Simulation summary

formula & case & functional & remark & decadic logarithm of the reactive sticking coefficient at 300 °C in the absence of blocking by the layer \\
\hline
HCHO* → CH2* + O* on ethylbenzene-precovered Mo(110) (1.7 molecules/nm²) & 1.75 nm² cell, PhEt: ethylbenzene & harmonic transition-state theory on RPBE//rev-vdW-DF2 & the search may have missed a lower arrangement of the layer; any barrier to entering the layer is left out & 0.0 \\
step CH3CH2OH* → CH3CHOH* + H* on DMPD-precovered Ru(0001) (1.3 DMPD/nm²) & 1.59 nm² cell, dmpd: 2,4-dimethylpentadienyl & harmonic transition-state theory on RPBE//rev-vdW-DF2 & any barrier to entering the layer is left out & -12.1 \\
reaction Ir(cod)(Cp)* → Ir(cyclo[CCH2CH2CHCHCH2CH2CH])(Cp)* + H* on Ir(211) precovered with 7.7 NH per nm² & 1.82 nm² cell, cod: 1,5-cyclooctadiene & harmonic transition-state theory on rev-vdW-DF2 & this method missed its lab check on clean surfaces' barriers; any barrier to entering the layer is left out; may be too fast, as any rise to the separated fragments isn't counted & -4.5 \\
reaction RhCp(CO)2* → Rh(cyclo[CCHCHCHCH])(CO)2* + H* on Rh(211) precovered with 7.9 NH per nm² & A = 1.78 nm² & harmonic transition-state theory on r²SCAN+rVV10//rev-vdW-DF2 & the same calculation in rev-vdW-DF2 missed its lab check on clean surfaces' barriers; the barrier may be too low, as DFT didn't follow the whole path; DFT didn't follow the whole path; the saddle is mainly another motion than the bond's breaking; the slab's lower magnetic state isn't used; may be too fast, as any rise to the separated fragments isn't counted & 0.0 \\
elementary step SiH3Cl* → SiH2Cl* + H* on RuSi(110) (CsCl structure, Ru/Si termination) precovered with 13.4 O nm⁻² & A = 0.97 nm² & harmonic transition-state theory on optB88-vdW//rev-vdW-DF2 & the same calculation in rev-vdW-DF2 missed its lab check on clean surfaces' barriers; the layer has a lower arrangement that the search missed; the surface itself rearranges; counts from the reactant's rearranged layer; may include a further rebuilding of the surface; may be too fast, as any rise to the separated fragments isn't counted & -15.1 \\
reaction Ti(N(CH3)2)2Cl2* → Ti(CH3NCH2)(N(CH3)2)Cl2* + H* on Al-terminated Al3Ti(110) precovered with 7.1 CH3 per nm² & A = 1.4 nm² & harmonic transition-state theory on rev-vdW-DF2 & this method missed its lab check on clean surfaces' barriers; the layer has a lower arrangement that the search missed; the program warned about an electronic state; the search may have missed a lower arrangement of the layer; the layer is metastable; may be too fast, as any rise to the separated fragments isn't counted & -17.3 \\
the reaction SiH3CH3* → SiH2CH3* + H* on Si-terminated tetragonal MoSi2(112) precovered with 4.0 PF3 per nm² & 1.24 nm² cell & harmonic transition-state theory on RPBE//rev-vdW-DF2 & the layer has a lower arrangement that the search missed; the surface itself rearranges; counts from the reactant's rearranged layer; the top may be too high, as its layer is in a higher form than the reactant's; the search may have missed a lower arrangement of the layer; only an estimate, as no saddle converged & -14.8 \\
TaF5* → TaF4* + F* on the Al-terminated Al3Ta(110) surface with 3.6 CH3CH(CH2)CH3/nm² preadsorbed & A = 1.4 nm² & harmonic transition-state theory on RPBE//rev-vdW-DF2 & the layer rearranges into a higher form than its reference, and a lower one may exist; any barrier to entering the layer is left out; may be too fast, as any rise to the separated fragments isn't counted & -15.0 \\